{"compound": "unsupported 3-cation-layer (101) slab cleaved from ferroelectric o-ZrO2 (Pca21)", "system": "polar axis along c, clean surfaces, labeled by the as-cut polarization", "method": "r²SCAN on r²SCAN+rVV10 geometries", "remark": "not checked against measurements; the film left that phase as it relaxed, and what it became depends on the search", "surface excess energy per unit area relative to the parent crystal, averaged over both sides [J m⁻²]": 1.571, "energy difference E − Em (m: bulk monoclinic P21/c phase) [meV per cation]": 1261.7, "vacuum level difference between the polar faces (positive minus negative) [eV]": 0.00}
{"compound": "a free-standing (001) film of 6 cation layers cut from polar orthorhombic (Pca21) HfO2", "system": "polar axis c, with 2 × (O added as a peroxide) on each face per 26 Å² cell, faces named by its polarization as cut", "method": "LDA on r²SCAN+rVV10 geometries", "remark": "not checked against measurements; the film left that phase as it relaxed, and what it became depends on the search", "slab energy in excess of the bulk crystal and free O2 at 0 K, divided by the total area of both surfaces [J m⁻²]": 1.716, "energy with respect to the bulk monoclinic (P21/c) phase and isolated O2 at 0 K [meV per cation]": 516.1, "vacuum level difference between the polar faces (positive minus negative) [eV]": 0.00}
{"compound": "unsupported 8-cation-layer (101) slab cleaved from ferroelectric o-Hf0.5Zr0.5O2 (Pca21)", "system": "polar axis c, Hf and Zr in alternate planes, with 1 × (O²⁻ added on the positive face and O²⁻ taken off on the negative face) per 37 Å² cell", "method": "r²SCAN on r²SCAN+rVV10 geometries", "remark": "not checked against measurements; includes the effect of the field from its faces' net charge; it may have no barrier to the lower form; only metastable", "surface excess energy per unit area relative to the parent crystal, averaged over both sides [J m⁻²]": 2.083, "energy difference E − Em (m: bulk monoclinic P21/c phase) [meV per cation]": 652.8, "formation energy per surface charge pair, referenced to the bare film (negative values are favorable) [eV]": 0.607}